| formula | symmetry | case | method | remark | result |
|---|---|---|---|---|---|
| HfSiO4 with an amorphous structure | - | reaction Si-O + H2O → Si-OH + H-O of one molecule with one Si-O bond, at one 1.62 Å bond picked as typical, with the attacked Si bonded to 4 O, and the leaving O to 2 Si at an angle of 133° to the bond | r2SCAN+rVV10 | not checked against measurements; a learned potential made the glass; the search is unsure in glasses with a metal | E(pre-reaction complex) − E(empty glass) − E(free molecule) -0.46 eV |
| non-crystalline HfO2 layer over a non-crystalline In2O3 underlayer | - | O atom (bonded to 1 H at 0.97 Å, 2 In at 2.13 to 2.18 Å and 1 Hf at 2.49 Å; bonded to the added H; 0.7 Å into the amorphous In2O3 from the interface) at an O vacancy with added 2 H (charge +4; 2.1 Å into the amorphous In2O3 from the interface) in a stack | PBEsol ΔSCF on HSE06 geometries | atoms' shifts narrowly missed their lab check; one small model of the interface; the passivant doesn't stay bonded at the defect | ΔE_B(O 1s) referenced to the average line position inside the a-In2O3 layer without the defect 2.52 eV; initial-state part of ΔE_B(O 1s) w.r.t. the mean E_B of interior sites in amorphous In2O3 with the defect absent 1.61 eV; final-state shift ΔE_FS(O 1s) vs. the mean line inside a-In2O3 without the defect 0.91 eV |
| m-HfO2 (-101) slab in vacuum (P21/c, 8 cation layers) | - | with 3 H2O taken up on each face per 35 Å² cell | r2SCAN+rVV10 | not checked against measurements; sensitive to the arrangement of H | out-of-plane distance between metal-ion layers 1 and 2, numbered from the termination with the higher vacuum level 1.995 Å; out-of-plane distance between metal-ion layers 2 and 3, numbered from the termination with the higher vacuum level 1.986 Å; out-of-plane distance between metal-ion layers 3 and 4, numbered from the termination with the higher vacuum level 1.971 Å; out-of-plane distance between metal-ion layers 4 and 5, numbered from the termination with the higher vacuum level 1.980 Å; out-of-plane distance between metal-ion layers 5 and 6, numbered from the termination with the higher vacuum level 1.973 Å; out-of-plane distance between metal-ion layers 6 and 7, numbered from the termination with the higher vacuum level 1.987 Å |
| Si(100)-(2×1) surface with every dimer terminated by one H per atom, loaded with 3.4 HCl/nm² | - | 1.18 nm² cell | r2SCAN+rVV10 | a rebuilt layer, which a real surface needn't reach | Bader charge state (average net charge) of newly added Cl attached to 1 Si -0.77 e; mean bonded Cl-Si interatomic distance, added Cl attached to 1 Si 2.057 Å |
| gas-phase ion-pair production with cation rearrangement (e⁻ + SnHCl2 → SnHCl⁺ + Cl⁻ + e⁻) | - | - | ωB97M-V//ωB97X-D3(BJ) | not checked against measurements | E_th (thermochemical, 0 K) 7.35 eV |
| CF2 on non-crystalline SiO2 with 4.1 F per nm² | - | coverage 0.69 per nm², reacted: its C on 1 O and 1 Si, inserted into a surface bond, and in the surface 1 Si-O bond opened | RPBE-D3//r2SCAN+rVV10 | not checked against measurements; one small patch, and a learned potential made the glass; the surface is metastable, as it has a lower form; other products may be lower | ΔE_ads, reactive, from the gas phase (exothermic < 0) -1.30 eV |
| (0001) face of ruthenium with 25% of its hcp hollows filled by oxygen in a 2×2 superstructure | - | I atom (bonded to 3 Ru of the surface; one of 3 alike) of reacted SiI4 (split into ISi (on O and Ru) and 3 × I (on Ru)), coverage 0.99 per nm² | RPBE ΔSCF on r2SCAN+rVV10 geometries | not checked against measurements; other products may be lower | I 3d5/2 binding energy shift relative to I bonded to Si in gas-phase SiI4 (work function of the adsorbate-free surface added) -1.64 eV |
| amorphous InGaZnO4 surface at a coverage of 6.9 OH per nm² | - | Si atom (in Cl4Si2; bonded to 3 Cl and Si) of the adsorbed product of the step O-H* + O-Si(SiCl3)Cl2* → (O)2Si(SiCl3)Cl* + HCl (earlier: Si2Cl6 binds at O-H and loses Cl as HCl; SiCl3 = trichlorosilyl), coverage 0.86 per nm² | PBEsol ΔSCF on r2SCAN+rVV10 geometries | its lab check passed, but had no case like this; one small patch, and a learned potential made the glass; the surface is metastable, as it has a lower form; the product may have lower forms | Si 2p3/2 binding energy (referenced to the vacuum level of the adsorbate-free surface, calibrated to one measured line) 107.62 eV |
| Ti2GeC MAX phase | - | r2SCAN structure | LAK + Boltzmann transport with a constant mean free path | the same calculation in r2SCAN missed its lab check; a component's sign depends on the scattering that is assumed | ordinary Hall coefficient R_0 at 295 K in a weak field parallel to a (negative for electron-like carriers) -1.54 ×10⁻¹⁰ m³/C; low-field ordinary R_H (295 K, H ∥ c) -1.97 ×10⁻¹⁰ m³/C; ordinary R_H at 295 K (low-field limit, directional average, negative if electron-like) -1.68 ×10⁻¹⁰ m³/C |
| single Mo atom on free-standing monolayer 1H-WS2 with one S of the top layer substituted by O | - | - | HSE06+rVV10 on r2SCAN+rVV10 geometries | the same calculation in r2SCAN+rVV10 missed its lab check | transition-state energy for penetration relative to the free atom 2.10 eV; relative energy of the pass-through transition state (zero: adatom on pristine sheet) 2.89 eV |
| bare (100) face of TiN | - | C atom (bonded to 3 H and C) of intact adsorbed EtOH, coverage 0.86 per nm² | r2SCAN ΔSCF on r2SCAN+rVV10 geometries | not checked against measurements | initial-state part of the C 1s shift (relative to C bonded to 3 H and C in gaseous EtOH, after adding the adsorbate-free surface's work function) 0.58 eV |
| La3In4Ge | I4/mcm | r2SCAN structure | PBEsol + Boltzmann transport with a constant relaxation time | the same calculation in r2SCAN missed its lab check on Hall coefficients for a constant mean free path; the mean Hall coefficient's sign depends on the scattering that is assumed | ordinary Hall coefficient R_0 at 295 K in a weak field parallel to a (negative for electron-like carriers) -6.63 ×10⁻¹⁰ m³/C; low-field ordinary R_H (295 K, H ∥ c) 15.8 ×10⁻¹⁰ m³/C; ordinary R_H at 295 K (low-field limit, directional average, negative if electron-like) 0.828 ×10⁻¹⁰ m³/C |